Q: What does r²SCAN give for BiMn₆O₈(PO₄) [F4̄3m]?
A: The ΔHf is -2.05 eV atom⁻¹.

Task: estimate the r²SCAN result for Mn₃Pt₂Sn₂ [I4̄2d].
Answer: average volume per atom 17.9 Å^3/atom

Task: estimate the GGA-PBE result for NaGd2AsS2 [P-3m1].
Answer: crystal density 5.42 g/cm3, energy above the convex hull of competing phases 8 meV per atom and cohesion energy 4.66 eV atom⁻¹

Task: estimate the r²SCAN result for MoNi₆Al [Fm3̄m].
Answer: ΔHf -0.18 eV atom⁻¹

Q: What does r²SCAN+rVV10 give for K2IrCl6 [Fm-3m]?
A: The crystal density is 3.62 g/cm3, the energy above the convex hull of competing phases is -66 meV per atom and the cohesion energy is 3.41 eV atom⁻¹.

Task: estimate the r²SCAN+rVV10 result for CsRbO [Pnma].
Answer: average volume per atom 30.2 Å^3/atom

Task: estimate the r²SCAN result for YPd2Ge [Pnma].
Answer: ΔHf -0.94 eV atom⁻¹

Q: What does r²SCAN+U give for K₆Co₄O₁₁ [C2/m]?
A: The ΔHf is -1.32 eV atom⁻¹.